First-principles data

[r2SCAN+rVV10] Pt2Al3Si (Pn-3m): transparency bandwidth above the lowest plasmon energy = 0.00 eV, spectral width of the hyperbolic region = 0.00 eV, chroma √(a*² + b*²) = 48, L* = 88, a* = -7, colour coordinate b* = 48
[r2SCAN] SrMgBiSb (P4/nmm): transparency bandwidth above the lowest plasmon energy = 0.00 eV, spectral width of the hyperbolic region = 1.41 eV, chroma √(a*² + b*²) = 15, L* = 57, a* = 1, colour coordinate b* = -15
[r2SCAN] Cu2BeZn (Fm-3m): transparency bandwidth above the lowest plasmon energy = 0.01 eV, spectral width of the hyperbolic region = 0.00 eV, chroma √(a*² + b*²) = 30, L* = 98, a* = -11, colour coordinate b* = 27
[r2SCAN] NbBr2F2 (I4/mmm): transparency bandwidth above the lowest plasmon energy = 1.20 eV, spectral width of the hyperbolic region = 0.68 eV, chroma √(a*² + b*²) = 6, L* = 51, a* = 6, colour coordinate b* = 1